formula, system, method, remark, "E_t − E_V (+3/+2, ML WS2) [eV]"
O vacancy with added H near the interface of amorphous HfO2 on monolayer WS2, "d_int = 1.1 Å (in a-HfO2, from interface #1)", r2SCAN+rVV10, one site in one model; one charge is only metastable; the passivant doesn't stay bonded at the defect; includes a wider rearrangement of the stack; the same calculation in HSE06 missed its lab check, 3.35